Simulation summary

a-SiBCN (8 at.% H, Si<sub>28</sub>B<sub>24</sub>N<sub>54</sub>C<sub>8</sub>H<sub>10</sub> supercell), reaction B-N + HBr → B-Br + H-N of one molecule with one B-N bond, reacting bond 1.47 Å, picked for a low product, attacked B CN(N) = 3, leaving N CN(B) = 3, angles to the bond 96°/118°, in the product
functional: r2SCAN+rVV10
remark: the glass is a bond-switching model; the attacked bond doesn't fully break
leaving-group distance d(B–N_lg) at the attacked B: 1.61 Å
distance of the molecule's bromine atom from the attacked boron atom: 2.15 Å
distance between the attacking molecule's bromine and the transferring hydrogen: 3.44 Å
internuclear distance r from the migrating H to the leaving-group N: 1.03 Å